{"formula": "gallium arsenide (GaAs)", "sg": "F-43m", "case": "in compression along [110], other stresses relaxed", "xc": "RPBE", "remark": "not checked against measurements; in r2SCAN an instability sets in before the peak", "ideal compressive strength (first peak of the true stress) [GPa]": 20.5, "engineering compressive strain at the peak stress [%]": 16}
{"formula": "lithium niobate (LiNbO3)", "sg": "R3c", "case": "LiNbO3-type structure, in compression along [10-10], other stresses relaxed", "xc": "HSE06 on r2SCAN geometries", "remark": "not checked against measurements; in r2SCAN an instability sets in before the peak", "ideal compressive strength (estimated at r2SCAN's peak strain) [GPa]": 54.0}
{"formula": "tantalum nitride (TaN)", "sg": "P-6m2", "case": "WC-type structure, in compression along [0001], other stresses relaxed", "xc": "r2SCAN", "remark": "not checked against measurements; in r2SCAN an instability sets in before the peak", "ideal compressive strength (first peak of the true stress) [GPa]": 356.1, "engineering compressive strain at the peak stress [%]": 25, "ratio of the ideal strength to the Young's modulus": 0.439}
{"formula": "lithium tantalate (LiTaO3)", "sg": "R3c", "case": "LiNbO3-type structure, in compression along [10-10], other stresses relaxed", "xc": "RPBE", "remark": "not checked against measurements; the structure may change to another form before the highest stress; in r2SCAN an instability sets in before the peak; the crystal gives way abruptly", "ideal compressive strength (first peak of the true stress) [GPa]": 50.4, "engineering compressive strain at the peak stress [%]": 21}
{"formula": "ruthenium (Ru)", "sg": "P63/mmc", "case": "in compression along [0001], other stresses relaxed", "xc": "RPBE", "remark": "not checked against measurements", "ideal compressive strength (first peak of the true stress) [GPa]": 66.0, "engineering compressive strain at the peak stress [%]": 14}
{"formula": "silicon (Si)", "sg": "Fd-3m", "case": "in compression along [111], other stresses relaxed", "xc": "RPBE", "remark": "not checked against measurements", "ideal compressive strength (first peak of the true stress) [GPa]": 25.0, "engineering compressive strain at the peak stress [%]": 18}
{"formula": "aluminum nitride (AlN)", "sg": "P63mc", "case": "wurtzite structure, in compression along [10-10], other stresses relaxed", "xc": "HSE06 on r2SCAN geometries", "remark": "not checked against measurements", "ideal compressive strength (estimated at r2SCAN's peak strain) [GPa]": 34.1}
{"formula": "tantalum (Ta)", "sg": "Im-3m", "case": "in compression along [100], other stresses relaxed", "xc": "r2SCAN", "remark": "not checked against measurements; the functionals may not fail in the same way", "ideal compressive strength (first peak of the true stress) [GPa]": 7.40, "engineering compressive strain at the peak stress [%]": 5.5, "ratio of the ideal strength to the Young's modulus": 0.053}